* LaSc2O4 (Fd-3m), neutral O interstitial, 56-atom cell: DFT (PBEsol) (remark: doubtful: this method may have relaxed the cell to another structure than the given one) density of states within about 0.4 eV of the Fermi level 0.296 states/eV per atom
* Nb1 W4 Zr1 (F-43m), point defect Nb_W^0, 24-atom host supercell: MS2 density of states within about 0.4 eV of the Fermi level 0.521 states/eV per atom